r2SCAN run on InGaZnO4 (R3m) with Sb on 11.1% of the Ga sites (1.4×10²¹ cm⁻³), crystal with Ga and Zn in separate layers, periodic array of neutral dopants, at the undoped r2SCAN lattice, site symmetry m, no spin-orbit coupling (remark: not checked against measurements; another form is close in energy, and other methods may prefer it) finished: computed mean energy of the Sb s level in the gap (above the valence band edge) = 1.65 eV, computed bottom of the Sb s level in the gap (above the valence band edge) = 1.46 eV, computed top of the Sb s level in the gap (above the valence band edge) = 1.75 eV, filling of the Sb s level in the gap = 100 %, share on Sb of the Sb s level in the gap = 30 %
r2SCAN on HSE06 geometries run on α-aluminum(III) oxide (No. 167), lithium substituting for aluminum (Li(Al)), charge -1, spin 1/2, about C1 symmetry, nucleus: Al with 6 O at 1.86 to 1.95 Å, 1.92 Å from the atom with the most spin (remark: the isotropic part lacks core polarization) finished: isotropic ²⁷Al hyperfine coupling a = -16.3 MHz, axial ²⁷Al hyperfine coupling b (A∥ = a + 2b) = 0.79 MHz
LC-ωPBE-D3(BJ)/SMD//B3LYP-D4 run on the aqueous cleavage of the W-O bond of WO2(OH)-OWO2OH (a cluster model of WO3) by oxalic acid, 3 further explicit waters, etchant at 1 mol/L, a path on which the metal first binds the new group (remark: this method missed its lab check; the change with temperature is unreliable; the metal has fewer neighbors than in many solids, so may react far more easily than its film; the metal may hold too few waters; ωB97M-V's barriers on metals are below measured ones; forms with a further bridge, which can be much lower, were left out) finished: log10 of the Eyring rate per bond in s⁻¹ (80 °C, 1 mol/L of etchant) = 7.0
vdW-DF2 run on Hf(C5H5)(NMe2)3 on clean tungsten (110), associative (non-dissociative) adsorption at 0.88 nm⁻² (remark: partly dissociated, with a bond stretched by over 18%) finished: shortest bond from adsorbate Hf to surface W = 3.13 Å
HSE06 on r2SCAN geometries run on amorphous oxide of In and Zn in the atomic ratio 5:1, In atom (bonded to 6 O; to 5 O without the defect; 2.88 Å from the defect) at interstitial H (charge -1; as a hydroxyl; nearest metals Zn at 2.4 Å, In at 2.6 Å, In at 2.6 Å, In at 2.7 Å and In at 2.9 Å) (remark: such values missed their lab check, which had only other elements; a learned potential made the glass; metals trap two of the electrons, and in HSE06 such forms are almost never as stable as charge +1; includes a lasting rearrangement of the glass) finished: quadrupole coupling C_Q of ¹¹⁵In = 163 MHz
G0W0@ωB97X-D3(BJ)//ωB97X-D3(BJ) run on gaseous SiMe(OMe)2, name: dimethoxo(methyl)silicon (remark: not checked against measurements) finished: binding energy of occupied level 19 (counted from the highest, with levels of like energy grouped) = 31.0 eV, binding energy of occupied level 20 (counted from the highest, with levels of like energy grouped) = 31.5 eV
G0W0@ωB97X-D3(BJ)//ωB97X-D3(BJ) run on gaseous SeCl2, name: selenium dichloride finished: binding energy of occupied level 1 (counted from the highest, with levels of like energy grouped) = 9.4 eV, binding energy of occupied level 2 (counted from the highest, with levels of like energy grouped) = 12.2 eV, binding energy of occupied level 3 (counted from the highest, with levels of like energy grouped) = 12.5 eV, binding energy of occupied level 4 (counted from the highest, with levels of like energy grouped) = 13.6 eV, binding energy of occupied level 5 (counted from the highest, with levels of like energy grouped) = 14.3 eV, binding energy of occupied level 6 (counted from the highest, with levels of like energy grouped) = 15.1 eV
a mean-field microkinetic model on RPBE//rev-vdW-DF2 (worse than guessing on published processes) run on thermal ALD of Ni2Si on Ni-terminated δ-Ni2Si(100) (axes b < a < c) from Ni(EtCp)2, then SiH2I2, doses: 10 Pa for 2 s then 100 Pa for 10 s, with 5 s purges (remark: this model missed its lab check; growth from the precursor alone may be false; the model has no sink for the precursor's carbon, so any that stays limits growth; some by-products' volatility is assumed; saturation is unsure, as dense layers rebuild the surface; no growth of Ni2Si; that may be false, as this functional puts deposition too far uphill) finished: net Ni growth per cycle (100 °C) = 0.00 atoms/nm², net Si growth per cycle (100 °C) = 0.00 atoms/nm², net Ni growth per cycle (200 °C) = 0.00 atoms/nm², net Si growth per cycle (200 °C) = 0.00 atoms/nm², net Ni growth per cycle (300 °C) = 0.00 atoms/nm², net Si growth per cycle (300 °C) = 0.00 atoms/nm²